Formula & Symmetry & Theory & Net magnetic moment [μB per atom] \\
\hline
Ac$_{2}$CoSnO$_{6}$ & C2/m & r²SCAN+U & 0.00 \\